Calculated properties

- the reaction 3 MoO2I2(g) → Mo(s) + 2 MoOI3(g) + 2 O2(g): CCSD(T) with measured sublimation enthalpies ΔH_298K for the reaction 9.09 eV
- reaction Ru(dmpd)2(g) + 7 N2H4(g) → Ru(s) + 14 HCN(g) + 18 H2(g), dmpd: 2,4-dimethylpentadienyl: ωB97M-V with measured sublimation enthalpies (remark: this method missed its lab check) ΔH_298K for the reaction 12.32 eV
- reaction Rh(hfac)(CO)2(g) + 11/2 H2(g) → Rh(s) + CF3CHO(g) + 3 CO(g) + 2 CH4(g) + 3 HF(g), hfac: hexafluoroacetylacetonate: ωB97M(2) with measured sublimation enthalpies (remark: the same calculation in ωB97M-V missed its lab check) ΔH_298K for the reaction -1.96 eV